DFT results

We ran r2SCAN on TcCo2Ru [P3m1] and found that its volume per atom is 13 Å³ per atom.